Simulation summary

According to r²SCAN+rVV10, a TiN(001)/P4mm-KNbO3(001)/TiN(001) capacitor under short-circuit boundary conditions (17 cation planes thick, ending in KO, rock-salt TiN strained to fit the film, started as one domain, polarity named as it started) (remark: not checked against measurements) has an average out-of-plane polar cation–anion displacement in the bulk of 0.14 angstrom.

At the r²SCAN+rVV10 level, a shorted parallel-plate capacitor made of (0001)-oriented WZ Al0.86B0.14N and (111)-oriented, silicon-terminated CoSi2 electrodes (8 cation planes, ordered alloy with zigzag chains of the minority cation, fluorite-type CoSi2 strained to the film, abrupt single-domain model) (remark: not checked against measurements) shows an average out-of-plane polar cation–anion displacement in the bulk of 0.56 angstrom.

At the r²SCAN+rVV10 level, the TiN/o-Hf0.5Zr0.5O2/TiN stack in short circuit ((001)-oriented Pca2_1 film, Ti-terminated (111) electrodes) (8 cation planes thick, ordered alloy, rock-salt TiN strained to fit the film, single domain, polarization counted from cubic fluorite, with Ga in place of all the outermost cations and 1/2 O removed for each outermost cation at its top interface, polarized toward the top interface) (remark: not checked against measurements) shows an average out-of-plane polar cation–anion displacement in the bulk of 0.29 angstrom.

At the r²SCAN+rVV10 level, a PbZr0.5Ti0.5O3(001) slab in the tetragonal P4mm phase between two O-terminated RuO2(101) contacts held at equal potential (11 cation planes thick, ending in (Zr,Ti)O2, ordered alloy, rutile RuO2 strained to fit the film, abrupt single-domain model) (remark: not checked against measurements) shows an average out-of-plane polar cation–anion displacement in the bulk of 0.42 angstrom.

At the r²SCAN+rVV10 level, a wurtzite Al0.67Sc0.33N(0001) capacitor with short-circuited Mo(110) electrodes (8 cation planes thick, ordered alloy with zigzag chains of the rarer cation, bcc Mo strained to fit the film, single domain, with 1/3 O added for each outermost cation at its top interface, polarized toward the top interface) (remark: not checked against measurements) shows an average out-of-plane polar cation–anion displacement in the bulk of 0.50 angstrom.

At the r²SCAN+rVV10 level, a RhAl(001)/KNbO3(001)/RhAl(001) capacitor (P4mm film, Rh-terminated electrodes) under short-circuit boundary conditions (16 cation planes thick, ending in NbO2 below and KO above, CsCl-type RhAl strained to fit the film, abrupt single-domain model, polarized toward the top interface) (remark: not checked against measurements) shows an average out-of-plane polar cation–anion displacement in the bulk of 0.14 angstrom.